Computed values

Crystal & Space group & System & lab value & Theory & Remark & Result \\
\hline
cubic perovskite RbCaH$_3$ & - & - & - & AFQMC & - & energy of cohesion 2.434 eV per atom \\
SbO$_2$ & No. 12 & - & Sb2O4 (phase not stated): formation enthalpy = -907.5 kJ/mol (298 K) & r²SCAN+D3(BJ) & - & formation enthalpy -0.9 eV per atom \\
AlB$_3$N$_3$Sb & No. 160 & - & - & AM05 & - & formation enthalpy -0.2 eV per atom \\
CuInSb & No. 129 & with the lattice vectors of AuInSb & - & DFT-r2SCAN & - & N(E) within ~0.2 eV of E$_F$ 0.465 states/eV per atom; Drude ħω_p (rms average over x, y and z) 7.018 eV; ⟨ρλ⟩ (orientational average) 11.42 10⁻¹⁶ Ω m²; product of resistivity and electron mean free path in the ab plane 10.59 10⁻¹⁶ Ω m²; ρ$_0$ × λ (∥ c) 13.57 10⁻¹⁶ Ω m² \\
Ba4BiAsO8 & Cmmm & - & - & BEEF-vdW & - & V/N 17 A^3/atom \\
LiHgI$_3$ & No. 12 & - & - & rVV10 & - & V/N 37 A^3/atom \\
WPt$_2$ & No. 71 & P = 12 GPa & - & EAM (force field) & - & lowest ω$_{opt}$(Γ) (< 0 if imaginary) 80.23 cm⁻¹ \\
EuZnSi & No. 194 & - & - & MS-PBEl & - & computed energy gap 0.0 eV \\
ZrPdAuSn & No. 216 & - & - & DFT-HSE06 & without LO-TO splitting & highest phonon wavenumber at q = 0 (without LO–TO splitting) 148 cm⁻¹ \\
ZnAl & No. 166 & - & - & DFT-HSE06 & doubtful & ⟨v$_F$⟩ 13.66 10⁵ m/s \\
ScTiZr$_6$Cu$_4$ & No. 107 & - & - & AM05 & doubtful: it includes the strain energy of another functional's geometry & formation enthalpy -0.1 eV per atom \\
Sc$_2$InGa$_2$N$_5$ & No. 12 & - & - & PET-OMAD-S (machine-learned potential) & without LO-TO splitting & highest phonon wavenumber at q = 0 (without LO–TO splitting) 650 cm⁻¹ \\